Computed values

Compound; Symmetry; Case; Method; Mean density of states in a window of roughly ±0.2 eV centred on EF [states/eV per atom]; Tension-positive uniaxial stress [GPa]
CuSn4; Ccce; -2% uniaxial strain along [010]; GGA-PBEsol; 0.453; -1.243